PET-MAD-S 1.6 (machine-learned potential) predicts that Ge$_{7}$Si$_{3}$ [Imm2, No. 44] has a shear modulus (Hill average) of 43.15 GPa, a Young's modulus (Hill average) of 107.9 GPa, a Poisson's ratio (Hill average) of 0.251, a Vickers hardness (empirical estimate) of 6.516 GPa, a longitudinal speed of sound in a polycrystal of 5.380 km/s and a transverse speed of sound in a polycrystal of 3.104 km/s.